Computed values

WSe2, sheet, +1% biaxial strain in its plane by DFT-PBEsol -> E_vac − E_VBM 5.19 eV
Pt₄Se₁₀Sn, freestanding sheet, in-plane strain: +1%, biaxial by DFT-PBE -> E_vac − E_VBM 5.48 eV
GST124 (GeSb₂Te₄), freestanding sheet by vdW-DF-cx (remark: doubtful) -> E_vac − E_VBM 4.64 eV
AgCrP₂Se₆, freestanding sheet, uniaxially strained in-plane by +3.6%, normal to a shortest lattice vector, remaining dimensions unchanged by DFT-HSE06 -> E_vac − E_VBM 6.17 eV